DFT results

orthorhombic TcV3B4 (Pmm2, no. 25); DFT (r2SCAN); total magnetic moment per atom: 0.00 Bohr magnetons per atom
tetragonal ScNiBa2AsO3 (P4/nmm, no. 129); DFT (r2SCAN); total magnetic moment per atom: 0.00 Bohr magnetons per atom
orthorhombic NaGe2N3 (Cmc21, no. 36); hybrid DFT (HSE06); total magnetic moment per atom: 0.00 Bohr magnetons per atom
CaY2O4 (Fd-3m); hybrid DFT (HSE06); total magnetic moment per atom: 0.00 Bohr magnetons per atom